{"compound": "InN", "space_group": "P63mc", "system": "threading edge (a-type) dislocation, Burgers vector 1/3⟨11-20⟩, line along [0001], glide plane (1-100), core structure: 5/7 ring, dipole array with cores 19 Å apart", "method": "r²SCAN", "remark": "not checked against measurements", "(ΔV/V_bulk)_min of the atomic Voronoi cells at the core [%]": -9.0, "upper limit of the per-atom Voronoi volume change with respect to the perfect crystal, core region [%]": 15.3}